First-principles data

* titanium carbosilicide [P63/mmc]: DFT-r2SCAN density 4.51 g/cm³, energy above competing phases -10 meV/atom, cohesive energy 6.58 eV/atom, states at Fermi level 0.36 per eV per atom [measured: density 4.52 g/cm³ (theoretical (X-ray) density)]
* Zn2Ir [Cmmm]: r2SCAN+rVV10 volume 14 Å³ per atom
* ZrInS3 [P-3m1]: DFT-HSE06 calculated least direct gap 2.06 eV
* CoLiB4 [Cmmm]: DFT-r2SCAN net magnetic moment 0.0 μB per atom
* CaAs2O6 [P-31m], temperature: 300: DFT-r2SCAN lattice thermal conductivity along c at 300 K by the Boltzmann equation in r2SCAN 7.80 W/(m K)
* PrLuTeO6 [I4]: r2SCAN0 formation energy -2.6 eV per atom
* SnPtZr [F-43m]: DFT-r2SCAN shear modulus 70 GPa, Young's modulus 182 GPa
* LiNaKP7 [Pbca]: DFT-r2SCAN formation energy -0.4 eV per atom
* nitrosyl hexafluorophosphate [P1]: r2SCAN+rVV10 density 2.85 g/cm³, cohesive energy 3.98 eV/atom
* SrLu2H4O2 [I4/mmm]: DFT-r2SCAN volume 13 Å³ per atom
* Ag2TiC [I4/mmm]: DFT-r2SCAN resistivity at 300 K 11 μΩ cm
* YPd3Se4 [Pm-3n]: DFT-r2SCAN density 7.04 g/cm³, energy above competing phases 41 meV/atom, cohesive energy 4.21 eV/atom, states at Fermi level 0.39 per eV per atom
* (12-2)-oriented Ni2CaO4 surface [P21/m]: DFT-r2SCAN surface energy 0.8 J/m²
* CuAlGeSiN4 [Pc]: r2SCAN+rVV10 formation energy -0.8 eV per atom
* Sn2Ag2Ge3P6 [I-42m], temperature: 300, bands: hse06, carriers: holes, doping: 19: strained cells' stresses (r2SCAN) longitudinal modulus, as AMSET was given it 98 GPa
* Zn4H2SCl4 [I41/amd]: DFT-HSE06 formation energy -0.9 eV per atom
* K8Pd6Se13 [R-3m]: DFT-r2SCAN volume 28 Å³ per atom
* PtPdS2 [Pmmm], temperature: 300: DFT-r2SCAN lattice thermal conductivity in its best direction at 300 K by the Boltzmann equation in r2SCAN 71.34 W/(m K), mean lattice thermal conductivity with one isotope of each element at 300 K by the Boltzmann equation in r2SCAN 57.38 W/(m K), share of the heat-carrying phonons' scattering that is by four-phonon collisions at 300 K by the Boltzmann equation in r2SCAN 9.0 %, free path beyond which half of the heat is carried at 300 K by the Boltzmann equation in r2SCAN 161.6 nm, lattice thermal conductivity along a at 300 K by the Boltzmann equation in r2SCAN 71.34 W/(m K), lattice thermal conductivity along b at 300 K by the Boltzmann equation in r2SCAN 43.58 W/(m K)
* V3CrAl2O12 [C2/m]: r2SCAN+U volume 11 Å³ per atom
* Ti2LiO4 spinel: DFT-r2SCAN contrast of the reflectance between polarisations at 633 nm 0 points, mean ε2 of the transitions between bands from 800 to 2500 nm 5.8, mean absorption of a small sphere in water from 700 to 1350 nm 21.5 μm² per μm³, mean absorption of a small sphere in water from 400 to 700 nm 0.8 μm² per μm³
* Ga2Ru2LaB [P4/mmm], spin-orbit: if heavy: phonons alone in r2SCAN, at 300 K phonon-limited resistivity at 300 K in r2SCAN, with any correction for spin-orbit coupling 26.60 μΩ cm, mean free path of electrons at 300 K in r2SCAN, with any correction for spin-orbit coupling 12.5 nm
* Li3B2C6 [P6/mmm]: DFT-r2SCAN net magnetic moment 0.0 μB per atom
* CsKHgGe [Pnma]: r2SCAN+rVV10 formation energy -0.3 eV per atom
* (001)-oriented Sc3PbTe6 surface [C2/m]: DFT-r2SCAN work function 4.8 eV